First-principles data

Sc3MoO7 (space group C2221, #20) by r2SCAN+U → mean atomic volume 11.4 A^3/atom
ScSbO3 (space group R-3, #148) by DD-r2SCANH with spin-orbit coupling → bandgap difference (lowest direct − fundamental, DD-r2SCANH) 0.96 eV
MgZnBe2Te4 (space group I-4, #82) by r²SCAN → net spin moment 0.00 Bohr magnetons per atom
Ti3WC4 (space group P63/mmc, #194), (20-23) face by r²SCAN (remark: perhaps lowered by a distortion) → surface energy per unit area 3.08 J/m2
Li2Mg2Hg3Al2S9 (space group P1, #1), (1-22) face by r2SCAN+rVV10 → surface energy per unit area 0.64 J/m2
Nd4O5Se (space group P-3m1), (01-12) surface by RPBE → carbon adsorption energy calculated with the RPBE functional 4.18 eV
Na2Sr4Be5Si5 (space group R3m) by r2SCAN+rVV10 → K0 40 GPa
AcO (space group P3m1) by r2SCAN+rVV10 → E_f -2.97 eV/atom
Li6MgHfO6 (space group R3) by r²SCAN → E_f -2.53 eV/atom
AsS3 (space group P321, #150) by QSGW with the vertex → quasiparticle band gap from QSGW including vertex corrections 3.58 eV, vertex-corrected QSGW direct band gap 4.04 eV
KHf3N4 (space group R-3m, #166) by r2SCAN+rVV10 → E_f -1.73 eV/atom
ZnAl6As4Se4 (space group F-43m, #216) by HSE → calculated Eg^dir 2.15 eV
Li3ScCl6 (space group P63/mcm, #193) by r2SCAN+rVV10 → K0 27 GPa
Cs8NiPt3As8 (space group C2/m) by HSE → net spin moment 0.00 Bohr magnetons per atom
Al3O3(PO4) (space group P21/c, #14) by HSE → calculated Eg^dir 6.77 eV
La6Cu5Sb8 (space group P2221, #17) by r²SCAN → E_f -0.98 eV/atom